formula, space group, system, theory, remark, result
rutile GeO2, P42/mnm, "Al on Ge's site, net spin 1 μB at charge 0 and 0 μB at charge -1", HISS, -, mass-weighted displacement ΔQ between the charge states (0/-1) 2.41 amu^½ Å; largest displacement of an atom between the charge states (0/-1) 0.20 Å
film of SiO₂ on (110) Si₀.₇₅Ge₀.₂₅ fully strained to Si, -, "Si atom (bonded to 2 O at 1.60 to 1.62 Å, 1 Cl at 2.03 Å and 1 Si at 2.32 Å; bonded to the added Cl; 1.3 Å into the amorphous SiO2 from the interface) at a Si dangling bond (backed by two O and one Si) with added Cl (charge 0; 1.8 Å into the amorphous SiO2 from the interface) in a stack", r²SCAN ΔSCF on HSE06 geometries, atoms' shifts narrowly missed their lab check; one small model of the interface; the frozen core made Si's shifts 12% too large in test molecules, core-level Si 2p binding-energy shift (relative to the same atom without the defect) 0.62 eV
amorphous In-Ga oxide (In:Ga = 2:1), -, "In atom (bonded to 4 O; 3.43 Å from the defect) at an O vacancy holding one H (charge -1; as H on metal; the missing O was bonded to 4 In; nearest metals In at 2.0 Å, In at 2.2 Å, In at 2.4 Å, In at 2.6 Å and Ga at 3.4 Å)", DFT-r2SCAN, "not checked against measurements; a learned potential made the glass; it may ionize in a larger cell; metals trap two of the electrons, and in HSE06 such forms are almost never as stable as charge +1; includes a lasting rearrangement of the glass; without the cell's charged background, about 0.2 eV higher per unit of positive charge; with the core hole its sign may differ", initial-state In 1s binding-energy shift (relative to its element's mean in the defect-free film) 0.19 eV; initial-state In 1s binding-energy shift (relative to the same atom without the defect) 0.03 eV
Ir(acac)3 adsorbed on Ir(111) precovered with 3.7 CO per nm², -, "1.61 nm² cell, acac: acetylacetonate", r²SCAN+rVV10//rev-vdW-DF2, the same calculation in rev-vdW-DF2 missed its lab check on clean surfaces, adsorption energy (negative if bound) -2.47 eV; change in adsorption energy from the clean surface (positive if weaker) 0.59 eV
RhCl(CO)₂ adsorbate on the Al/Rh-terminated RhAl(110) slab with a pre-existing Rh adlayer of 15.8 atoms nm⁻², -, 1.01 nm² of surface per periodic cell, r²SCAN+rVV10//rev-vdW-DF2, the same calculation in rev-vdW-DF2 missed its lab check on clean surfaces; the surface itself rearranges, adsorption energy (negative if bound) -4.54 eV
a-InZnO (In:Zn = 2:1), -, "In atom (bonded to 5 O; to 6 O without the defect; 2.31 Å from the defect) at an O vacancy (charge +2; the missing O was bonded to 3 In and 1 Zn; nearest metals In at 2.3 Å, In at 2.5 Å, In at 2.6 Å, In at 2.8 Å and Zn at 2.9 Å)", HSE06 on r²SCAN geometries, "such values missed their lab check, which had only other elements; a learned potential made the glass; includes a lasting rearrangement of the glass", quadrupole coupling C_Q of ¹¹⁵In -158 MHz
bare 4H-SiC(11-20), -, "O atom (bonded to H and C) of intact adsorbed acetic acid, coverage 0.93 per nm²", r²SCAN+rVV10, "at best metastable, as a reacted form is lower", bond length O-H 0.96 Å; bond length O-C 1.45 Å; height above the adsorbate-free surface's top heavy atom 2.3 Å
the gas-phase protolysis WHF5 + H2 → WH2F4 + HF, -, -, transition-state theory with Eckart tunneling on PW6B95-D3(BJ)//ωB97X-D3(BJ), the same calculation in ωB97M-V missed its lab check on rates, "log10 of the rate constant in cm³ molecule⁻¹ s⁻¹ (100 °C, high-pressure limit) -27.9; log10 of the rate constant in cm³ molecule⁻¹ s⁻¹ (200 °C, high-pressure limit) -24.6; log10 of the rate constant in cm³ molecule⁻¹ s⁻¹ (300 °C, high-pressure limit) -22.5; log10 of the rate constant in cm³ molecule⁻¹ s⁻¹ (400 °C, high-pressure limit) -21.0"
F interstitial defect in a low-density amorphous InGaZnO₄ network (4.75 g cm⁻³), -, "total charge -1, fluoride configuration, F forming a 1.93 Å bond to Zn and a 2.25 Å bond to In", DFT-r2SCAN, a learned potential made the glass, "highest harmonic wavenumber of the defect's atoms, with the host held 410 cm-1; Bader charge of that F -0.77 e"
OH-terminated α-cristobalite SiO₂(101) with 4.9 OH nm⁻² as single silanols, -, "reaction O-Y(C5H5)2* + H2O → O-Y(C5H5)(OH)* + CpH (co-reactant's ligand exchange; following O-H* + YCp3 → O-Y(C5H5)2* + CpH; the grafted Y is bonded to one O and one OH of the surface), calculated in a cell of 1.63 square nanometers", r²SCAN+rVV10, this method missed its lab check on barriers, activation barrier (from the adsorbed state) 1.00 eV; transition-state energy (relative to the separated reactants) -0.04 eV; reverse barrier (from the adsorbed products) 0.29 eV
HfZrO₄, "Pc, #7", "hydrogen–yttrium defect pair (Hᵢ–Y_Zr), polar orthorhombic phase, Hf and Zr in alternate (001) planes, charge +1, spin 1/2, about C1 symmetry, nucleus: H with 1 O at 0.97 Å, 1 Hf at 2.43 Å, 1 Zr at 2.43 Å and 1 Y at 2.74 Å, part of the defect, 2.96 Å from the atom with the most spin", DFT-HSE06, "a lower, rearranged state exists", principal ¹H hyperfine value (smallest in size) -1.37 MHz; principal ¹H hyperfine value (middle in size) -3.48 MHz; principal ¹H hyperfine value (largest in size) 4.85 MHz
an O vacancy with added F near the interface of amorphous Al2O3 on amorphous SiO2, -, 1.7 Å into the amorphous SiO2 from interface 1, DFT-HSE06, one site in one model; not checked against measurements, "passivation reaction energy (negative if exothermic) exchanging atoms with F2 molecules (Fermi level at mid-gap of amorphous Al2O3) -5.60 eV; passivation reaction energy (negative if exothermic) from HF, releasing 1/2 H2 (Fermi level at mid-gap of amorphous Al2O3) -2.69 eV"
V_O with added H near the a-SiO₂/a-InGaZnO₄ interface, -, "d_int = 1.5 Å (in a-SiO₂, from interface #2)", DFT-r2SCAN, one site in one model; includes a wider rearrangement of the stack; an unsure charge correction; the passivant doesn't stay bonded at the defect; not checked against measurements, binding energy (positive if bound) relative to interstitial H 4.1 Å into the amorphous SiO2 (Fermi level at the VBM of amorphous InGaZnO4) 0.97 eV; binding energy (positive if bound) relative to interstitial H 4.1 Å into the amorphous SiO2 (Fermi level at the CBM of amorphous InGaZnO4) 0.97 eV
GaF3(01-12) at its sixfold site, -, "reaction Ga* + F* + Si(CH3)3(OCH3)(g) → Ga(OCH3)* + SiF(CH3)3(g) at a top Ga atom (originally bonded to 6 F), 2.01 nm² cell", RPBE//r²SCAN+rVV10, not checked against measurements; a state may be metastable, reaction energy of the ligand's uptake -0.54 eV
a free-standing (100) film of 6 cation layers cut from polar orthorhombic (Pca21) Hf0.5Zr0.5O2, -, "polar axis c, Hf and Zr in alternate planes, 1×2 cell, bare, doped with 2 Sc for Hf and 1 O vacancy per 51 Å² cell, dopants in the second cation layer at the face with the lower vacuum level before doping", one-shot HSE06 on r²SCAN+rVV10 orbitals and geometries, the same calculation in r2SCAN+rVV10 missed its lab check; the doped film is only metastable; the doped film is only metastable with the dopants in the middle; includes a rearrangement of a face with the dopants in the middle, segregation energy from the film's middle (negative if favorable) -0.098 eV per Sc
"In-Ga-Zn oxide (amorphous, 1:4:1 metal atomic ratio)", -, "Ga atom (bonded to 4 O; 3.18 Å from the defect) at an O vacancy (charge 0; the missing O was bonded to 1 In and 2 Ga; nearest metals In at 1.2 Å, Ga at 1.6 Å, Ga at 3.2 Å, Ga at 3.3 Å and Ga at 3.4 Å)", HSE06 on r²SCAN geometries, such values missed their lab check; a learned potential made the glass; includes a lasting rearrangement of the glass, quadrupole coupling C_Q of ⁷¹Ga -18.3 MHz